r2SCAN+rVV10 predicts that a loss peak (mostly the O-H stretch of OH bonded to Si) in the infrared difference spectrum (after less before, reacting groups only, field normal to the surface, 20 cm-1 line width) of the step O-H* + SiMe3Cl → O-SiMe2Cl* + CH4 on OH-terminated α-cristobalite SiO2(101) with 4.9 single Si-OH groups per nm² (lateral cell size 1.6 nm²) (remark: not checked against measurements; the product may have lower forms) has an IR band strength lost per cell, taken as that of one line with the same peak amplitude of 1.8 km/mol.